Computed values

MgZnO2(Pmc21):Zr_Zn 12.5%, 2.6×10²¹ cm⁻³, ordered alloy supercell, periodic charge-neutral doping, pristine r2SCAN lattice constants, SOC not included by TASK on r2SCAN geometries (remark: not checked against measurements; the host is distorted throughout the cell; the valence band edge is ill-defined) => mean energy of the Zr d level in the conduction band (above the valence band edge) 6.17 eV, bottom of the Zr d level in the conduction band (above the valence band edge) 5.17 eV, top of the Zr d level in the conduction band (above the valence band edge) 7.16 eV, filling of the Zr d level in the conduction band 0.0 %, share on Zr of the Zr d level in the conduction band 59 %